Compound & Symmetry & Theory & K0 [GPa] \\
\hline
ordered K₀.₅Cs₀.₅MgAs & P4mm & DFT (PBEsol) & 22 \\